formula	space group	theory	result
Sn5Te4	P-43m	r²SCAN+rVV10	crystal density 6.04 g/cm3; E_hull (compound itself excluded from the hull) 191 meV atom⁻¹; E_coh 3.10 eV/atom; D(EF) 0.45 per eV per atom
cubic Ba₈Mn₃Os₄WO₂₄	Pm3̄m, No. 221	r²SCAN+U	calculated energy gap 0.00 eV